First-principles data

Cu2InAlSeS3 (space group P1) by r2SCAN meta-GGA → effective hole mass at 43 degrees from the direction perpendicular to the a–c plane 0.53 m_e, hole effective mass at 36° from the b axis 1.8 m_e, hole effective mass at 30° from the normal to the bc plane 3.4 m_e
BaSn(PO$_4$)$_2$ (space group C2/m) by r2SCAN meta-GGA → B/G 1.65, longitudinal speed of sound 5.34 km s⁻¹, transverse wave speed c$_T$ 3.09 km s⁻¹, Debye velocity 3.43 km s⁻¹, T$_D$ 422 K, κ$_{min}$ 1.1 W/mK
Sr(OH)Cl (space group P6$_3$mc) by HSE06 hybrid DFT → theoretical energy band gap 6.59 eV
Cr$_2$Rh$_9$Pd (space group P4/mmm) by r2SCAN meta-GGA → EFG tensor eigenvalue V$_{zz}$ for Cr -0.50 ×10²¹ V/m², quadrupole asymmetry parameter for chromium 0.00, Cr quadrupolar coupling magnitude 1.81 MHz, highest-frequency Cr NQR line 0.905 MHz
Ba$_2$NiRhZn$_6$ (space group R$\bar{3}$m) by r2SCAN meta-GGA → Zn quadrupolar coupling magnitude 33.5 MHz, highest-frequency Zn NQR line 10.0 MHz
La$_2$Au$_4$ZnAl$_3$ (space group P$\bar{4}$m2) by r2SCAN meta-GGA → modulus of rigidity (G) 32.5 GPa, Young's modulus 88.1 GPa, Poisson coefficient 0.35, theoretical density 9.68 g/cm³, bulk modulus −V(∂P/∂V) 101 GPa, elastic anisotropy index Aᵁ 0.51
WMo$_2$Fe (space group Cmm2) by r2SCAN meta-GGA → ρλ figure of merit along the worst transport axis 28.5 ×10⁻¹⁶ Ω m²
La$_2$ScMgO (space group P4/mmm) by r2SCAN meta-GGA → mean atomic volume 24.4 Å3/atom